SrCa2As2 (space group P-3m1); r2SCAN+rVV10; theoretical smallest valence-to-conduction band separation at the same k-point 2.27 eV
Pb2HgO2Cl2 (space group C2/m); r2SCAN+rVV10; gravimetric heat capacity at constant volume (298 K) 0.222 J g⁻¹ K⁻¹
Co2FeGeO6 (space group R3); r2SCAN+U and HSE06 (remark: signs depend on the cell's orientation); piezoelectric coefficient d11 0.2 pC/N; piezoelectric coefficient d14 -0.4 pC/N; piezoelectric coefficient d15 8.2 pC/N; piezoelectric coefficient d22 2.3 pC/N; piezoelectric coefficient d31 0.0 pC/N; piezoelectric coefficient d33 0.8 pC/N
BeO (space group F-43m); DFT-r2SCAN (remark: signs depend on the cell's orientation); piezoelectric coefficient d14 -0.2 pC/N
dichromium pentafluoride (Cr2F5) (space group C2/c), 300 K; r2SCAN+U; median group velocity vg of the heat carriers in the most thermally resistive direction 1.7 km s⁻¹; median τ of heat-carrying phonons along the direction of lowest κ 2.6 ps
CsYbCl3 (space group Pm-3m); r2SCAN+rVV10; energy above the hull (EAH) 0.0 meV/atom; cohesive energy 4.01 eV atom⁻¹; ρ_calc 4.44 g/cc; ΔEf with SOC -2.592 eV atom⁻¹
AgMgZn2Se4 (space group I-42m); r2SCAN+rVV10; vibrational free energy at 50 K 26 meV/atom; vibrational free energy at 100 K 20 meV/atom; vibrational free energy at 200 K -4 meV/atom; vibrational free energy at 298 K -39 meV/atom; vibrational free energy at 600 K -189 meV/atom; vibrational free energy at 1000 K -449 meV/atom
Hf6Al2N (space group Fm-3m); PBEsol + SOC; Tc with μ* = 0.10 5.0 K; Tc with μ* = 0.16 2.7 K
YAg2 (space group I4/mmm); DFT-r2SCAN; electrical resistivity along the a axis at 300 K 11 μΩ·cm; electrical resistivity along the c axis at 300 K 11 μΩ·cm
copper magnesium tin sulfide (Cu2MgSnS4) (space group I-42m); DFT-r2SCAN; rms thermal displacement of S atoms parallel to c at 298 K 0.100 angstrom; r.m.s. amplitude of thermal vibration of S transverse to the c-axis at T = 298 K 0.103 angstrom
Fe2Pt2O7 (space group Fd-3m), 600 K; r2SCAN+U; third-order force as a percentage of the second-order force for classical thermal displacements 16; percentage contribution of four-phonon processes to the scattering of heat-carrying phonons 14; 100 × κC/(κP + κC) 23
YbRu2P2 (space group I4/mmm); DFT-r2SCAN; dν/dP of the highest-wavenumber mode 6.8 cm-1/GPa; γi of the highest-frequency mode 2.32; smallest Gruneisen parameter of phonon modes at 50 cm-1 and above 0.87; bulk modulus (K) 137 GPa
Mg2CdZn2S5 (space group I-4m2); DFT-r2SCAN (remark: signs depend on the cell's orientation); linear EO (Pockels) coefficient r51 1.38 pm/V; linear EO (Pockels) coefficient r13 1.35 pm/V
Ga2Te2S (space group Imm2), p-type carriers; r2SCAN + SOC; S (300 K, doping 1e+18 cm⁻³) 446 μV/K; S (300 K, doping 1e+19 cm⁻³) 260 μV/K; S (300 K, doping 1e+20 cm⁻³) 131 μV/K; S (300 K, doping 1e+21 cm⁻³) 58 μV/K
V4GaC3 (space group P6_3/mmc); DFT-r2SCAN; Tc with μ* = 0.10 0.00 K; Tc with μ* = 0.16 0.00 K
vacancy-ordered double perovskite Cs2PdI6, mobile electrons; HSE06 + SOC; maximum S²σ/τ at 300 K 6.8 ×10¹⁰ W/(m K² s); maximum S²σ/τ at 600 K 18 ×10¹⁰ W/(m K² s); maximum S²σ/τ at 900 K 28 ×10¹⁰ W/(m K² s)